r2SCAN meta-GGA predicts that SnPbTe₂ (#166) (temperature: 600, doping: 19) has a N_v*K* (n-type, 10¹⁹ cm⁻³, 600 K) of 4.3, a peak σS² along the most favorable axis relative to σS² along the least favorable axis at equal n-type doping (600 K) of 1.0, a N_v*K* (p-type, 10¹⁹ cm⁻³, 600 K) of 11.4, a p-type PF_best/PF_worst at 600 K and the optimal doping for the best axis of 1.0 and a two-signed S(600 K) of 0.0 μV K⁻¹.

r2SCAN meta-GGA gives Ni₃K₂Se₄ (#70) (temperature: 600, doping: 19) a N_v*K* (n-type, 10¹⁹ cm⁻³, 600 K) of 2.8, a peak σS² along the most favorable axis relative to σS² along the least favorable axis at equal n-type doping (600 K) of 1.8, a N_v*K* (p-type, 10¹⁹ cm⁻³, 600 K) of 1.8 and a p-type PF_best/PF_worst at 600 K and the optimal doping for the best axis of 176.9.